We ran DFT-r2SCAN on Pd6AuBi2 (space group C2/m) and found that its energy of formation is -0.2 eV per atom. When Cs2Pu3O6 (space group C2/m) is calculated with DFT-r2SCAN, the energy of formation is -2.9 eV per atom. When Au7ZnAl2 (space group I4/mmm) is calculated with DFT-r2SCAN, the energy of formation is -0.2 eV per atom. When rhombohedral Rb$_{2}$HoGaI$_{6}$ (space group R$\bar{3}$, No. 148) is calculated with r2SCAN+rVV10, the energy of formation is -1.4 eV per atom. When tetragonal Ce$_{2}$CoGa$_{9}$Ge$_{2}$ (space group P4/nmm, No. 129) is calculated with DFT-r2SCAN, the energy of formation is -0.4 eV per atom. When rhombohedral BaCa$_{2}$LaAu$_{4}$ (space group R$\bar{3}$m, No. 166) is calculated with DFT-r2SCAN, the energy of formation is -0.8 eV per atom. We ran r2SCAN+U+rVV10 on triclinic CuMnBr$_{6}$ (space group P$\bar{1}$, No. 2) and found that its energy of formation is -0.5 eV per atom. When monoclinic HfNbS$_{4}$ (space group C2/m, No. 12) is calculated with r2SCAN+rVV10, the energy of formation is -1.5 eV per atom. When monoclinic Ba$_{2}$InF$_{8}$ (space group C2/m, No. 12) is calculated with DFT-r2SCAN, the energy of formation is -3.3 eV per atom. We ran r2SCAN+rVV10 on monoclinic C$_{10}$H$_{8}$N$_{6}$ (space group P2$_{1}$, No. 4) and found that its energy of formation is 0.1 eV per atom. When Ba3PtAs4 (space group Immm) is calculated with r2SCAN+rVV10, the energy of formation is -1.1 eV per atom. When tetragonal Co$_{2}$NiRh (space group I4/mmm, No. 139) is calculated with DFT-r2SCAN, the energy of formation is 0.0 eV per atom. We ran r2SCAN+U on monoclinic Zn$_{2}$FeIrO$_{6}$ (space group P2$_{1}$/c, No. 14) and found that its energy of formation is -1.4 eV per atom. When monoclinic TlH$_{4}$Cl (space group C2/m, No. 12) is calculated with r2SCAN+rVV10, the energy of formation is -0.3 eV per atom. We ran DFT-r2SCAN on orthorhombic CaFe$_{2}$Al (space group Pmma, No. 51) and found that its energy of formation is 0.0 eV per atom. We ran DFT-r2SCAN on Ba3ZrTa4O15 (space group P4/mbm) and found that its energy of formation is -3.3 eV per atom. When orthorhombic C$_{12}$H$_{23}$N$_{2}$P (space group Cmc2$_{1}$, No. 36) is calculated with r2SCAN+rVV10, the energy of formation is -0.1 eV per atom. We ran DFT-r2SCAN on tetragonal LaAgZnGe$_{2}$ (space group I$\bar{4}$m2, No. 119) and found that its energy of formation is -0.5 eV per atom. We ran DFT-r2SCAN on cubic NbW$_{3}$ (space group Fm$\bar{3}$m, No. 225) and found that its energy of formation is -0.1 eV per atom. When triclinic C$_{14}$H$_{10}$ClN$_{3}$O$_{4}$ (space group P$\bar{1}$, No. 2) is calculated with r2SCAN+rVV10, the energy of formation is -0.2 eV per atom. When tetragonal CuMgPdF$_{6}$ (space group P4$_{2}$nm, No. 102) is calculated with r2SCAN+U, the energy of formation is -2.4 eV per atom. When Pd5AlI2 (space group I4/mmm) is calculated with r2SCAN+rVV10, the energy of formation is -0.4 eV per atom. When orthorhombic La$_{2}$PdCuZn$_{4}$ (space group Amm2, No. 38) is calculated with DFT-r2SCAN, the energy of formation is -0.5 eV per atom. We ran DFT-r2SCAN on tetragonal Ti$_{4}$MnIr (space group P4/mmm, No. 123) and found that its energy of formation is -0.4 eV per atom.